Simulation summary

Calculations on Sr₂HoReO₆ in Fm3̄m with r2SCAN meta-GGA yield a θ_CW without 4f moments of 186 K.